Computed values

Formula	System	Functional	Remark	Internuclear distance of the nitrogen-hydrogen bond [Å]	Interatomic distance between bonded N atoms [Å]	Hydrogen-bond distance from the donated H to the N acceptor [Å]	z − z(top heavy atom of the adsorbate-free surface) [Å]
amorphous Si₃N₄ (NH₂: 4.3 nm⁻², NH: 4.3 nm⁻²)	N atom (bonded to 2 H and N; donating an H bond to N) of intact adsorbed N2H4, adsorbed at an areal density of 0.86/nm²	r2SCAN+rVV10	one small patch, and a learned potential made the glass; the surface is metastable, as it has a lower form	1.02	1.44	2.31	0.4